* TaNbCo2Cu2 (space group Cm), neutral Co-on-Nb antisite (next to 3 Co, 9 Cu, 1 Nb and 3 Ta), 36-atom cell, from the pure elements: DFT-PBEsol formation energy -0.02 eV
* Ti2PtAl3 (space group Cmmm), neutral Pt vacancy, 36-atom cell, from the pure elements: MACE-MPA-0 (machine-learned potential) formation energy 3.36 eV
* RbNaIrF6 (space group P312), neutral Li interstitial, 27-atom cell, from the pure elements: DFT-PBEsol formation energy -3.29 eV
* YCu6Ge2 (space group P4/mmm), neutral Cu vacancy defect (6-fold site), 36-atom cell, μi = μi(pure element): DFT-PBEsol formation energy 0.79 eV
* Cd4ZnS4Se (space group Cm), neutral Cd vacancy defect (site 3 of 4), 30-atom cell, μi = μi(pure element): DFT-PBEsol (remark: doubtful) formation energy 3.83 eV
* Al5NAs4 (space group Cm), neutral Al vacancy defect (site 5 of 5), 50-atom cell, μi = μi(pure element): DFT-PBEsol formation energy 2.53 eV
* ordered CdS0.8Se0.2 (space group I-4), neutral Cd vacancy defect (next to 4 S), 30-atom cell, μi = μi(pure element): MACE-MPA-0 (machine-learned potential) formation energy 2.62 eV
* LuH2Br, neutral Br vacancy defect in a sheet, 32-atom cell, μi = μi(pure element): MACE-MPA-0 (machine-learned potential) formation energy 3.30 eV
* AgCd2GaSe4 (space group Cm), neutral Ag vacancy defect, 32-atom cell, μi = μi(pure element): PET-OMat-S (machine-learned potential) formation energy 0.64 eV
* Ir3RhIn4 (space group I4/mmm), neutral interstitial N atom, 32-atom cell, μi = μi(pure element): DFT-PBEsol formation energy 3.05 eV
* GaAl5P4As2 (space group Cm), neutral As vacancy (next to 2 Al and 2 Ga), 36-atom cell, from the pure elements: PET-OMat-S (machine-learned potential) formation energy 3.25 eV
* Ca2Rh3NiGa4 (space group P-4m2), neutral Ga-on-Rh antisite (4-fold site), 30-atom cell, from the pure elements: rev-vdW-DF2 (remark: doubtful: it includes the strain energy of another functional's geometry) formation energy 1.16 eV
* ordered PbS0.75Te0.25 (space group Amm2), neutral Pb antisite on the Te site, 32-atom cell, μi = μi(pure element): OFR2 (remark: doubtful: it includes the strain energy of another functional's geometry) formation energy 2.52 eV
* ScHfPt6 (space group P4/mmm), neutral Pt vacancy defect (next to 2 Hf, 8 Pt and 2 Sc), 32-atom cell, μi = μi(pure element): r2SCAN+SOC (remark: doubtful: it includes the strain energy of another functional's geometry) formation energy 2.12 eV
* Y3PdZn3Ge2 (space group P31m), neutral Zn antisite on the Ge site, 54-atom cell, μi = μi(pure element): mBEEF (remark: doubtful: it includes the strain energy of another functional's geometry) formation energy 1.22 eV
* FeCoGa (space group I4mm), neutral Fe vacancy defect, 27-atom cell, μi = μi(pure element): DFT-HSE06 (remark: doubtful: it includes the strain energy of another functional's geometry) formation energy 0.35 eV
* Hf3RhCo2Al3 (space group P31m), neutral Hf vacancy, 27-atom cell, from the pure elements: r2SCAN+rVV10 (remark: doubtful: it includes the strain energy of another functional's geometry) formation energy 3.87 eV
* CaMg5Se6 (space group C2/m), neutral Mg vacancy defect (site 2 of 3), 36-atom cell, μi = μi(pure element): DFT-HSE06 (remark: doubtful: it includes the strain energy of another functional's geometry) formation energy 5.36 eV
* Pb7STe6 (space group C2/m), neutral S self-interstitial, 42-atom cell, μi = μi(pure element): DFT (LDA) formation energy 1.01 eV
* Ti4Rh3 (space group R-3), neutral C interstitial, 28-atom cell, Rh-rich: DFT-PBEsol formation energy -0.15 eV
* HfSnS4 (space group P-3m1), neutral Hf vacancy defect, 36-atom cell, μi = μi(pure element): r2SCAN+D3(BJ) formation energy 7.96 eV
* BSF (space group P21/m), neutral F vacancy defect, 24-atom cell, μi = μi(pure element): SevenNet-l3i5 (machine-learned potential) (remark: doubtful: it includes the strain energy of another functional's geometry) formation energy 4.49 eV
* Ba3ScFe2O9 (space group P-3m1), neutral Fe vacancy defect, 30-atom cell, μi = μi(pure element): DFT-PBEsol formation energy 7.58 eV
* TaTi2C2Si (space group P-3m1), neutral interstitial B atom, 48-atom cell, μi = μi(pure element): DFT-PBEsol (remark: doubtful) formation energy 1.00 eV